- Cu substituting for one Si atom at a depth of 5.0 Å in Si/Ti-terminated TiSi(210), axes b < c < a: rev-vdW-DF2 height of Cu above the clean surface's top atoms -4.94 Å, displacement of Cu from the lattice site 0.05 Å, distance from Cu to the nearest Si 2.31 Å, distance from Cu to the nearest Ti 2.59 Å, Bader charge of Cu -1.08 e, largest displacement of a host atom 0.06 Å